{"compound": "FeSbO4", "space_group": "#109", "system": "spins ferromagnetic", "method": "PBEsol", "formation energy [eV/atom]": -1.41}